First-principles data

SrIn2PaCl8 (Pmmm) was studied in r²SCAN+rVV10 shifted to the HSE06 gap, where its refractive index n along [100] at λ = 589 nm equals 1.94, its refractive index along the b axis at 589 nm equals 2.02 and its refractive index for 589 nm light polarised parallel to the c-axis equals 1.95.

triclinic BaAuHF₆ (P1̄) was studied in r²SCAN shifted to the HSE06 gap, where its RI at 589 nm (37° from the c axis) equals 1.47, its 589 nm refractive index along an indicatrix axis inclined at 47° to b equals 1.64 and its 589 nm refractive index along an indicatrix axis inclined at 49° to b equals 1.67.

Within r²SCAN shifted to the HSE06 gap, monoclinic BeAgKF₅ (C2/c) is found to have a refractive index along the b axis at 589 nm of 1.48, a refractive index along a* (λ = 589 nm) of 1.56 and a refractive index for 589 nm light polarised parallel to the c-axis of 2.07.

monoclinic WTi₂CaO₈ (C2/m) was studied in r²SCAN shifted to the HSE06 gap, where its refractive index at 589 nm for light polarized at 25° to a equals 2.29, its refractive index along the b axis at 589 nm equals 2.37 and its RI at 589 nm (30° from the c axis) equals 2.41.

monoclinic GeSeF (C2/m) was studied in r²SCAN+rVV10 shifted to the HSE06 gap, where its RI at 589 nm (43° from the c axis) equals 1.86, its refractive index at 589 nm for light polarized at 26° to a equals 2.44 and its refractive index along the b axis at 589 nm equals 2.58.

Within r²SCAN+rVV10 shifted to the HSE06 gap, Cs2Ce2SnSe6 (C2/m) is found to have a refractive index at 589 nm approximately along c* of 2.50, a refractive index along the b axis at 589 nm of 2.67 and a refractive index at 589 nm for light polarized at 5° to a of 2.71.

triclinic Mo₃FeS₄ (P1̄) was studied in r²SCAN shifted to the HSE06 gap, where its 589 nm refractive index along an indicatrix axis inclined at 37° to b equals 3.41, its RI at 589 nm (21° from the c axis) equals 4.13 and its refractive index at 589 nm for light polarized at 16° to a equals 4.35.

monoclinic NpSr₂Rb₂O₆ (C2/m) was studied in r²SCAN shifted to the HSE06 gap, where its refractive index along c* at a wavelength of 589 nm equals 1.73, its refractive index n along [100] at λ = 589 nm equals 1.79 and its refractive index along the b axis at 589 nm equals 1.81.

Within r²SCAN shifted to the HSE06 gap + spin-orbit coupling, rhombohedral LaTlTeS (R3̄m) is found to have a refractive index perpendicular to the c axis at 589 nm of 3.58 and a refractive index for 589 nm light polarised parallel to the c-axis of 3.75.

Within r²SCAN+rVV10 shifted to the HSE06 gap, triclinic C₅H₆N₂O₂S (P1̄) is found to have a refractive index at 589 nm for light polarized at 41° to a of 1.57, a RI at 589 nm (34° from the c axis) of 1.87 and a 589 nm refractive index along an indicatrix axis inclined at 44° to b of 1.92.

triclinic SrCuC₂O₆ (P1̄) was studied in r²SCAN shifted to the HSE06 gap, where its RI at 589 nm (42° from the c axis) equals 1.56, its 589 nm refractive index along an indicatrix axis inclined at 22° to b equals 1.76 and its refractive index at 589 nm nearly normal to the bc plane equals 1.82.

rhombohedral YNaTe₂ (R3̄m) was studied in r²SCAN shifted to the HSE06 gap + spin-orbit coupling, where its refractive index perpendicular to the c axis at 589 nm equals 2.96 and its refractive index for 589 nm light polarised parallel to the c-axis equals 2.68.

Within r²SCAN shifted to the HSE06 gap, orthorhombic AlGd₃O₆ (Cmc2₁) is found to have a refractive index n along [100] at λ = 589 nm of 1.95, a refractive index along the b axis at 589 nm of 1.93 and a refractive index for 589 nm light polarised parallel to the c-axis of 1.95.

Within r²SCAN+rVV10 shifted to the HSE06 gap, monoclinic TiInCu₃Te₄ (P2₁/m) is found to have a refractive index along the b axis at 589 nm of 4.30, a RI at 589 nm (27° from the c axis) of 4.69 and a refractive index at 589 nm for light polarized at 11° to a of 5.31.

NaLi2AsI6 (R3) was studied in r²SCAN shifted to the HSE06 gap + spin-orbit coupling, where its refractive index perpendicular to the c axis at 589 nm equals 2.72 and its refractive index for 589 nm light polarised parallel to the c-axis equals 2.71.

hexagonal BiCaKF₆ (P6̄) was studied in r²SCAN shifted to the HSE06 gap, where its refractive index perpendicular to the c axis at 589 nm equals 1.66 and its refractive index for 589 nm light polarised parallel to the c-axis equals 1.68.